Simulation summary

monoclinic HfO2 [P21/c], S on O's site next to a vacancy of O, charge -1, spin 1/2, on the O site with 3 Hf at a mean 2.08 Å and the O site with 3 Hf at a mean 2.08 Å, about C1 symmetry, nucleus: Hf with 5 O at 2.12 to 2.37 Å and 1 S at 2.37 Å, with the most spin
functional: HSE06
remark: hardly checked against measurements for such a metal; this charge is never the stable one; the orbital term is left out, and may be large; the isotropic part lacks core polarization
isotropic hyperfine coupling constant of ¹⁷⁷Hf: 12.1 MHz
¹⁷⁷Hf anisotropic hyperfine parameter b (A∥ = a + 2b): -7.59 MHz

HZO [Pc, no. 7], defect pair of a Ga-on-Hf substitution and interstitial H (Ga(Hf)–H(i)), polar orthorhombic phase, Hf and Zr in alternate (001) planes, charge +1, spin 1/2, about C1 symmetry, nucleus: Hf with 7 O at 2.02 to 2.23 Å, 2.02 Å from the atom with the most spin
functional: DD-PBE0 on HSE06 geometries
remark: a lower, rearranged state exists; the isotropic part lacks core polarization
isotropic hyperfine coupling constant of ¹⁷⁷Hf: -24.5 MHz
¹⁷⁷Hf anisotropic hyperfine parameter b (A∥ = a + 2b): 0.60 MHz